Simulation summary

With PBEsol on r²SCAN geometries, we obtain for one impact of a neutral 25 eV Ar atom on Br-passivated 2×1 Si(100) surface with each dimer atom capped by a single Br (incident along the normal, on a line that passes 0.93 Å from Br 2.1 Å above the top and 0.70 Å from Si at the top, slab at 0 K) (remark: not checked against measurements; one trajectory, not a mean) a total-energy difference, final state (relaxed slab, departed species at rest) minus initial state (undisturbed slab, free projectile) of 5.33 eV.

With RPBE on r²SCAN geometries, we obtain for one impact of a neutral 50 eV Ar atom on bare monoclinic HfO2(-111) (incident along the normal, on a line that passes 0.80 Å from O 1.2 Å below the top and 1.59 Å from Hf 1.2 Å below the top, slab at 0 K) (remark: not checked against measurements; one trajectory, not a mean) a lasting energy change (of the relaxed slab holding the Ar and whatever left it, at rest, over the untouched slab and the free projectile) of 6.31 eV.

With r²SCAN+rVV10 on r²SCAN geometries, we obtain for one impact of a neutral 15 eV He atom on clean W(100) (incident along the normal, on a line that passes 1.46 Å from W at the top and 1.59 Å from W at the top, slab at 0 K) (remark: not checked against measurements; one trajectory, not a mean; too near zero to tell its sign) a total-energy difference, final state (relaxed slab, departed species at rest) minus initial state (undisturbed slab, free projectile) of 0.00 eV.